{"formula": "O4 Pd3 Sr1", "sg": "Pm-3n", "case": "(110) slab, SrO2-terminated, with Pd beneath and, on the other side, Pd-terminated, with PdO2 beneath", "xc": "r2SCAN", "mean surface energy γ [J m⁻²]": 1.72, "mean surface stress (f_xx + f_yy)/2 (tension positive) [N/m]": 1.9}
{"formula": "ZrNiAl-type LaPdSn", "case": "(0001) slab, La3Pd-terminated, with Pd2Sn3 beneath and, on the other side, Pd2Sn3-terminated, with La3Pd beneath", "xc": "r2SCAN", "mean surface energy γ [J m⁻²]": 1.33, "mean surface stress (f_xx + f_yy)/2 (tension positive) [N/m]": 1.2}
{"formula": "Ca2 Fe1 Ge4 Ni3", "sg": "P-4m2", "case": "(101) slab, terminated by 2 Ca, with NiGe beneath and, on the other side, FeGe-terminated, with NiGe beneath", "xc": "r2SCAN", "mean surface energy γ [J m⁻²]": 1.30, "mean surface stress (f_xx + f_yy)/2 (tension positive) [N/m]": 0.8}
{"formula": "Ca1 O6 Ru2", "sg": "P-31m", "case": "(10-10) slab, terminated by 2 O, with Ru beneath", "xc": "r2SCAN", "mean surface energy γ [J m⁻²]": 1.30, "energy of occupied surface states above the valence band maximum [eV]": 0.75, "mean surface stress (f_xx + f_yy)/2 (tension positive) [N/m]": -0.2}
{"formula": "Ir1 O4 Sr1", "sg": "Pbcm", "case": "(001) slab, O-terminated, with IrO beneath and, on the other side, SrO-terminated, with O beneath", "xc": "r2SCAN", "mean surface energy γ [J m⁻²]": 0.95, "mean surface stress (f_xx + f_yy)/2 (tension positive) [N/m]": -0.1}
{"formula": "As1 Hg1 In1 Se1", "sg": "R3m", "case": "(0001) slab, terminated by half a layer of Hg, with As beneath and, on the other side, terminated by half a layer of Hg, with Se beneath", "xc": "r²SCAN+rVV10", "mean surface energy γ [J m⁻²]": 0.79, "mean surface stress (f_xx + f_yy)/2 (tension positive) [N/m]": 0.7}
{"formula": "Cd3 Se1 Te2", "sg": "Cc", "case": "(010) slab, Cd2TeSe-terminated, with Cd2TeSe beneath and, on the other side, Cd-terminated, with Te beneath", "xc": "r²SCAN+rVV10", "mean surface energy γ [J m⁻²]": 0.39, "mean surface stress (f_xx + f_yy)/2 (tension positive) [N/m]": 0.3}
{"formula": "Zn2SnGeP4", "sg": "I-4", "case": "(110) surface, ending in P over ZnGe and, on the other side, ending in ZnSnP2 over P", "xc": "r2SCAN", "mean surface energy γ [J m⁻²]": 0.85, "unoccupied surface-state position below the conduction band edge [eV]": 0.67, "mean surface stress (f_xx + f_yy)/2 (tension positive) [N/m]": 0.6}
{"formula": "Cu1 Fe1 Ge2 Mn1", "sg": "Pmma", "case": "(101) slab, Ge-terminated, with MnCu beneath and, on the other side, Ge-terminated, with Fe beneath", "xc": "r2SCAN", "mean surface energy γ [J m⁻²]": 1.27, "mean surface stress (f_xx + f_yy)/2 (tension positive) [N/m]": 1.4}
{"formula": "PrPdSn", "sg": "P-62m", "case": "(0001) surface, ending in Pd2Sn3 over Pr3Pd and, on the other side, ending in Pr3Pd over Pd2Sn3", "xc": "r2SCAN", "mean surface energy γ [J m⁻²]": 1.37, "mean surface stress (f_xx + f_yy)/2 (tension positive) [N/m]": 1.1}
{"formula": "B6 Gd2 Ru1", "sg": "Pbam", "case": "(010) slab, B-terminated, with GdB beneath and, on the other side, B-terminated, with B beneath", "xc": "r2SCAN", "mean surface energy γ [J m⁻²]": 2.61, "mean surface stress (f_xx + f_yy)/2 (tension positive) [N/m]": 1.8}
{"formula": "hexagonal YGaO3", "sg": "P6_3cm", "case": "(21-30) slab, terminated by half a layer of O, with 0.5 Ga (out of YGaO), half a layer of O, YGa0.5O2 (out of YGaO3) and YGaO3 beneath and, on the other side, terminated by Ga0.5O (out of YGaO3), with half a layer of O, YGa0.5O (out of YGaO), half a layer of O and YGaO3 beneath", "xc": "r2SCAN", "mean surface energy γ [J m⁻²]": 0.99, "energy of occupied surface states above the valence band maximum [eV]": 0.32, "mean surface stress (f_xx + f_yy)/2 (tension positive) [N/m]": 1.0}
{"formula": "YVOSe2", "sg": "C2/m", "case": "(100) surface, ending in O over Y and, on the other side, ending in Se over Se and 2 V", "xc": "r2SCAN", "mean surface energy γ [J m⁻²]": 0.81, "mean surface stress (f_xx + f_yy)/2 (tension positive) [N/m]": 0.4}
{"formula": "Al1 Au1 Sc1", "sg": "P-62c", "case": "(11-22) slab, Au-terminated, with Au and Sc beneath and, on the other side, AuAl-terminated, with Sc beneath", "xc": "r2SCAN", "mean surface energy γ [J m⁻²]": 1.42, "mean surface stress (f_xx + f_yy)/2 (tension positive) [N/m]": 1.3}
{"formula": "Ti3GaC2 MAX phase", "case": "(0001) slab, Ti-terminated, with C beneath and, on the other side, Ga-terminated, with Ti beneath", "xc": "r2SCAN", "mean surface energy γ [J m⁻²]": 2.24, "mean surface stress (f_xx + f_yy)/2 (tension positive) [N/m]": 1.2}
{"formula": "TiCoPtZn", "sg": "F-43m", "case": "(111) surface, ending in half a plane of Co over Zn and, on the other side, ending in half a plane of Co over Ti", "xc": "r2SCAN", "mean surface energy γ [J m⁻²]": 2.24, "mean surface stress (f_xx + f_yy)/2 (tension positive) [N/m]": 0.9}
{"formula": "ordered Cd0.25Zn0.75Se", "sg": "P-43m", "case": "(210) slab, terminated by Cd (out of CdZn), with Se, half a layer of Zn and Se beneath and, on the other side, terminated by half a layer of Zn, with Se, Zn (out of CdZn) and Se beneath", "xc": "r2SCAN", "mean surface energy γ [J m⁻²]": 0.50, "mean surface stress (f_xx + f_yy)/2 (tension positive) [N/m]": 0.1}
{"formula": "Au1 Ga2 Ti1", "sg": "P4/mmm", "case": "(001) slab, TiAu-terminated, with 2 Ga beneath and, on the other side, terminated by 2 Ga, with TiAu beneath", "xc": "r2SCAN", "mean surface energy γ [J m⁻²]": 1.71, "mean surface stress (f_xx + f_yy)/2 (tension positive) [N/m]": 2.3}
{"formula": "Ag2CdGeS4", "sg": "I-42m", "case": "(103) surface, ending in S over Ge and, on the other side, ending in Ag over S", "xc": "r2SCAN", "mean surface energy γ [J m⁻²]": 0.43, "mean surface stress (f_xx + f_yy)/2 (tension positive) [N/m]": 0.2}
{"formula": "nowackiite (Cu6Zn3As4S12)", "case": "(11-20) slab, As-terminated, with S and ZnS beneath and, on the other side, CuS-terminated, with ZnS beneath", "xc": "r2SCAN", "mean surface energy γ [J m⁻²]": 0.47, "mean surface stress (f_xx + f_yy)/2 (tension positive) [N/m]": -0.2}
{"formula": "BiInSe2", "sg": "C2/m", "case": "(001) surface, ending in BiSe over In and, on the other side, ending in Se over In", "xc": "r²SCAN+rVV10", "mean surface energy γ [J m⁻²]": 0.42, "mean surface stress (f_xx + f_yy)/2 (tension positive) [N/m]": 0.6}
{"formula": "PrNi4Cd", "sg": "F-43m", "case": "(311) surface, ending in Ni over Pr and, on the other side, ending in Cd over 3 Ni", "xc": "r2SCAN", "mean surface energy γ [J m⁻²]": 1.57, "mean surface stress (f_xx + f_yy)/2 (tension positive) [N/m]": 2.0}
{"formula": "Ga3 Hf2", "sg": "Fdd2", "case": "(111) slab, Ga-terminated, with Ga and Hf beneath and, on the other side, HfGa-terminated, with Hf beneath", "xc": "r2SCAN", "mean surface energy γ [J m⁻²]": 1.80, "mean surface stress (f_xx + f_yy)/2 (tension positive) [N/m]": 1.9}
{"formula": "Nb5Mn3", "sg": "P4/mmm", "case": "(100) surface, ending in Nb3Mn over Nb2Mn2 and, on the other side, ending in Nb2Mn2 over Nb3Mn", "xc": "r2SCAN", "mean surface energy γ [J m⁻²]": 2.98, "mean surface stress (f_xx + f_yy)/2 (tension positive) [N/m]": 3.0}